DFT results

We ran DFT (r2SCAN) on Na on Ti's site in rutile TiO2 (P42/mnm) and found that its Na–O nearest-neighbour bond length for charge -1 is 2.11 Å and its displacement of Na from the lattice site in charge state -1 is 0.21 Å.